DFT results

Compound & Symmetry & System & Method & Remark & Result \\
\hline
AgMg2O6Cl & R3, #146 & - & EV93 & - & power reflection coefficient at 589 nm 13.53 %; optical constant n at 589 nm 1.218; extinction coefficient at 589 nm 0.845; optical constant n at 193 nm 1.851; extinction coefficient at 193 nm 0.537 \\
intermetallic MgTaCo2 & Fm-3m, #225 & on the lattice of MgTaIr2 & r2SCAN meta-GGA & - & power reflection coefficient at 589 nm 58.53 %; optical constant n at 589 nm 4.894; extinction coefficient at 589 nm 3.530; optical constant n at 193 nm 1.456; extinction coefficient at 193 nm 1.783 \\
intermetallic Zr2Al3 & Fdd2, #43 & - & LAK & - & power reflection coefficient at 589 nm 50.70 %; optical constant n at 589 nm 3.259; extinction coefficient at 589 nm 2.881; optical constant n at 193 nm 1.734; extinction coefficient at 193 nm 2.648 \\
BaNdMn2O6 (barium neodymium manganese oxide) & P4/mmm, #123 & - & r2SCAN meta-GGA & - & power reflection coefficient at 589 nm 14.83 %; optical constant n at 589 nm 1.699; extinction coefficient at 589 nm 0.834; optical constant n at 193 nm 1.956; extinction coefficient at 193 nm 0.635 \\
PbZn4Se5 & I4/mmm & - & GGA-PBEsol & - & power reflection coefficient at 589 nm 41.29 %; optical constant n at 589 nm 4.056; extinction coefficient at 589 nm 1.439; optical constant n at 193 nm 1.177; extinction coefficient at 193 nm 1.906 \\
MnBO3 & R-3c & - & GGA-PBEsol & - & power reflection coefficient at 589 nm 12.82 %; optical constant n at 589 nm 1.958; extinction coefficient at 589 nm 0.484; optical constant n at 193 nm 1.627; extinction coefficient at 193 nm 0.719 \\
Zr2HfGeO8 & I4/mmm, #139 & - & HSE06 hybrid DFT & - & power reflection coefficient at 589 nm 16.82 %; optical constant n at 589 nm 2.390; extinction coefficient at 589 nm 0.019; optical constant n at 193 nm 2.708; extinction coefficient at 193 nm 0.587 \\
NaAu5Zn & I-4m2 & - & GGA-PBEsol & - & power reflection coefficient at 589 nm 69.33 %; optical constant n at 589 nm 2.243; extinction coefficient at 589 nm 4.328; optical constant n at 193 nm 0.929; extinction coefficient at 193 nm 1.424 \\
intermetallic Mo6NiGa & Pm-3, #200 & - & BEEF-vdW & - & power reflection coefficient at 589 nm 64.41 %; optical constant n at 589 nm 4.430; extinction coefficient at 589 nm 4.506; optical constant n at 193 nm 0.987; extinction coefficient at 193 nm 2.688 \\
intermetallic Co5Ru4 & I4/mmm, #139 & - & r2SCAN meta-GGA & - & power reflection coefficient at 589 nm 67.88 %; optical constant n at 589 nm 3.297; extinction coefficient at 589 nm 4.753; optical constant n at 193 nm 0.896; extinction coefficient at 193 nm 2.163 \\
intermetallic AgAu & Pmma, #51 & - & DFT-LDA & - & power reflection coefficient at 589 nm 79.34 %; optical constant n at 589 nm 0.765; extinction coefficient at 589 nm 3.421; optical constant n at 193 nm 1.108; extinction coefficient at 193 nm 1.304 \\
intermetallic Sr2InAg4Ga3 & P-4m2, #115 & - & r2SCAN meta-GGA & doubtful & power reflection coefficient at 589 nm 76.78 %; extinction coefficient at 589 nm 4.149 \\
BaSr3O8 (barium strontium oxide) & Pmm2, #25 & +2.25% shear strain between [001] and [100] & DD-r²SCANH & - & power reflection coefficient at 589 nm 4.962 %; optical constant n at 589 nm 1.573; extinction coefficient at 589 nm 0.000; optical constant n at 193 nm 1.754; extinction coefficient at 193 nm 0.006 \\
Zr6GeSi & P-6m2, #187 & - & r2SCAN meta-GGA & - & power reflection coefficient at 589 nm 54.93 %; optical constant n at 589 nm 3.334; extinction coefficient at 589 nm 3.287; optical constant n at 193 nm 1.576; extinction coefficient at 193 nm 2.803 \\
AgCd2GaO4 (silver cadmium gallium oxide) & Fmm2, #42 & - & r2SCAN meta-GGA & - & power reflection coefficient at 589 nm 13.39 %; optical constant n at 589 nm 2.038; extinction coefficient at 589 nm 0.427; optical constant n at 193 nm 1.884; extinction coefficient at 193 nm 0.589 \\
Ta3C & Cmcm & - & GGA-PBEsol & - & power reflection coefficient at 589 nm 52.76 %; optical constant n at 193 nm 2.152 \\